Cd₄Hg₃S₅Se₂ [Cm, no. 8], As on the S site (site 4 of 5), sublattice concentration 1/15; DFT-HSE06; calculated largest gap near EF 0.671 eV; calculated E_LUMO − E_HOMO 0.000 eV
Ba₂H₃I [P3̄m1, no. 164]; DFT-HSE06; calculated bandgap energy 3.2 eV
Zr₈NO₂, (10-10) film, slab thickness of about 12 Å, indexed in the ordered cell, O atoms nearest the surface replaced with S; DFT-PBEsol; N(E) within ~0.2 eV of EF 0.936 states/eV per atom
Sr₄BiTe₂Br(100) [I4/mmm, no. 139], 6.6 Å thin film; HISS+SOC; calculated bandgap energy 1.8 eV
intermetallic Fe₃Co₄Ga [P4/mmm, no. 123], neutral Ga antisite on the Co site, 32-atom supercell, referenced to the pure elements; PET-OMat-S (machine-learned potential); formation enthalpy 0.6 eV
hafnium tantalum niobium carbide Hf₂TaNbC₄ [I4/mmm, no. 139], Si on the C site (next to 4 Hf, 1 Nb and 1 Ta), sublattice concentration 1/16; TM; N(E) within ~0.4 eV of EF 0.290 states/eV per atom
rock-salt KBr(001) [Fm3̄m, no. 225], 19.7 Å thin film; DFT-r2SCAN; calculated bandgap energy 5.1 eV [measured: bulk KBr (rock-salt, Fm-3m): band gap = 7.5 eV (approximate)]
TiS2I2 [C2/m], sheet, 1 layer; rVV10; cleavage energy 0.3 J m⁻²
intermetallic V₂Ru(112̄0) [P3̄m1, no. 164], 8.4 Å thin film; OFR2; work function φ 4.7 eV
intermetallic CaGa₂Al₂ [P4/nmm, no. 129]; rVV10; N(E) within ~0.2 eV of EF 0.225 states/eV per atom
CaMgGa2Al [I-4m2], (100) surface, 8.5 Å film; DFT-PBEsol (remark: doubtful); N(E) within ~0.2 eV of EF 0.411 states/eV per atom
wurtzite-derived Mg₂PN₃, Co on the P site, with 25% cobalt; DD-r2SCANH; calculated E_LUMO − E_HOMO 3.191 eV